Computed values

La1 Si4 Y3 (space group Cm), Cm ordering, 39% unlike pairs by DFT (PBEsol) -> density of states within about 0.4 eV of the Fermi level 0.610 states/eV per atom, energy relative to the Amm2 order with 39% unlike pairs -9.743 meV/atom
Ba1 O6 Sr3 Y2 (space group C2) by vdW-DF3-opt1 -> density of states within about 0.4 eV of the Fermi level 0.235 states/eV per atom
Co1 Fe1 Ni2 Pt2 (space group P-6m2) by DFT (PBEsol) -> lattice constant a 4.057 Å, lattice constant c 5.192 Å, density 13.96 g/cm³, mean distance to the nearest neighbour 2.423 Å, shortest distance from Ni to its first shell of neighbours 2.342 Å, longest distance from Ni to its first shell of neighbours 2.681 Å
Ti2Cu3 (space group P4/nmm), +2.4% biaxial strain in the (001) plane by PBEsol+DMFT -> largest lasting moment of a d shell in the paramagnet 0.358 μB, largest instantaneous moment of a d shell 1.701 μB, mass enhancement of the quasiparticles 1.388
As2 Ga3 P1 (space group I-4m2) by LAK -> volume 22.9 Å³/atom
Al1 C4 Cs2 Ga1 O12 (space group P-1), +2% strain along the [100] axis, no transverse cell relaxation by RS-DDH -> onset of strong absorption (10 per μm) 8.892 eV, reflectance at 589 nm 4.589 %, refractive index at 589 nm 1.545, extinction coefficient at 589 nm 0.000, refractive index at 193 nm 1.650, extinction coefficient at 193 nm 0.000
Au1 Bi3 Co1 Cu1 (space group P-3m1), under 3 GPa by DFT (PBEsol) -> calculated band gap 0.00 eV
Cd1 S1 Te2 Zn2 (space group C222), (001)-plane biaxial strain: -2% by r2SCAN+SOC -> calculated smallest direct gap 0.355 eV